Calculated properties

compound	symmetry	case	method	result	experiment
Ca₄Mg₃H₁₄	P6̄2m	-	r2SCAN+rVV10	crystal density 1.81 g/cm³; energy above the lowest-energy combination of other phases 2 meV/atom; energy of cohesion 2.76 eV per atom	-
MgNi₂As	Fm3̄m	-	r²SCAN	crystal density 7.08 g/cm³; energy above the lowest-energy combination of other phases 226 meV/atom; energy of cohesion 3.64 eV per atom; density of states at the Fermi level 0.50 per eV per atom	-
BiCl₃	P3̄	-	r2SCAN+rVV10	crystal density 4.95 g/cm³; energy above the lowest-energy combination of other phases -492 meV/atom; energy of cohesion 2.84 eV per atom	BiCl3 (Pna21): cohesive energy 951.2 kJ/mol (298 K, enthalpy of atomisation at 298.15 K); BiCl3 (phase not stated): density 4.76 g/cm³
BaSn₃	Pm3̄m	-	r²SCAN	crystal density 6.68 g/cm³; energy of cohesion 3.31 eV per atom; density of states at the Fermi level 0.251 per eV per atom	-
MoRu	P4/mmm	-	r²SCAN	crystal density 11.22 g/cm³; energy of cohesion 5.87 eV per atom; density of states at the Fermi level 1.04 per eV per atom	-
Y₃Ni₄In₁₃	Pm3̄n	-	r²SCAN	crystal density 7.73 g/cm³; energy above the lowest-energy combination of other phases 19 meV/atom; energy of cohesion 3.50 eV per atom; density of states at the Fermi level 0.36 per eV per atom	-
LiYTl₂	Fm3̄m	-	r²SCAN	crystal density 8.63 g/cm³; energy above the lowest-energy combination of other phases 3 meV/atom; energy of cohesion 2.85 eV per atom; density of states at the Fermi level 0.27 per eV per atom	-
LiBe₃AlS₅	C222₁	-	r²SCAN	crystal density 2.27 g/cm³; energy of cohesion 4.41 eV per atom	-
Li₆CaPb₂O₆	R3̄	-	r²SCAN	crystal density 5.56 g/cm³; energy above the lowest-energy combination of other phases 116 meV/atom; energy of cohesion 4.12 eV per atom	-
YP12I3	Cmc21	-	r2SCAN+rVV10	crystal density 3.53 g/cm³; energy of cohesion 3.58 eV per atom	-
rock-salt PbPo	-	-	r2SCAN+rVV10	crystal density 9.54 g/cm³; energy above the lowest-energy combination of other phases -143 meV/atom; energy of cohesion 3.11 eV per atom	density 9.6 g/cm³ (halite)
Bi(BF₄)F₂	P2₁	-	r2SCAN+rVV10	crystal density 5.50 g/cm³; energy above the lowest-energy combination of other phases -1 meV/atom; energy of cohesion 4.64 eV per atom	-
Sr₂CaCd₂	I4/mmm	-	PBEsol	crystal density 4.37 g/cm³; density of states at the Fermi level 0.73 per eV per atom	-
KAlTiO₄	Pc	NM calculation	r²SCAN	crystal density 2.43 g/cm³; energy of cohesion 5.97 eV per atom	-
Lu₂Ni₃B₆	Cmmm	-	r²SCAN	crystal density 8.87 g/cm³; energy above the lowest-energy combination of other phases -34 meV/atom; energy of cohesion 6.06 eV per atom; density of states at the Fermi level 0.34 per eV per atom	-
Nb₄CoP	P4/mcc	-	r²SCAN	crystal density 8.18 g/cm³; energy above the lowest-energy combination of other phases 74 meV/atom; energy of cohesion 6.09 eV per atom; density of states at the Fermi level 0.76 per eV per atom	density 8.2 g/cm³ (Nb4CoSi type, X-ray density, X-ray diffraction)
Li2NBr	C2/m	-	r²SCAN	crystal density 2.60 g/cm³; energy above the lowest-energy combination of other phases 104 meV/atom	-
NbW	Cmmm	-	r²SCAN	crystal density 13.63 g/cm³; energy above the lowest-energy combination of other phases 34 meV/atom; energy of cohesion 7.22 eV per atom; density of states at the Fermi level 0.64 per eV per atom	-
Rb₄PtZnO₂	C2/m	-	r2SCAN+rVV10	crystal density 5.02 g/cm³; energy above the lowest-energy combination of other phases 162 meV/atom; energy of cohesion 2.94 eV per atom	-
Ca₃Ag₃TlP₂	P6̄2m	-	PBEsol	crystal density 6.33 g/cm³; density of states at the Fermi level 0.30 per eV per atom	-
half-Heusler ThRhSb	-	-	r²SCAN	crystal density 10.07 g/cm³; energy above the lowest-energy combination of other phases -118 meV/atom; energy of cohesion 5.82 eV per atom	-
TiTa₂S₆	P3̄1m	-	vdW-DF-cx	crystal density 5.95 g/cm³; energy above the lowest-energy combination of other phases 6 meV/atom; density of states at the Fermi level 0.41 per eV per atom	-
NaPt₄In₄	R3̄m	-	r²SCAN	crystal density 12.27 g/cm³; energy above the lowest-energy combination of other phases 96 meV/atom; energy of cohesion 4.21 eV per atom; density of states at the Fermi level 0.39 per eV per atom	-
InBr	Cmcm	-	r²SCAN	crystal density 4.97 g/cm³; energy above the lowest-energy combination of other phases -25 meV/atom; energy of cohesion 2.63 eV per atom	density 4.96 g/cm³ (orthorhombic, 298 K)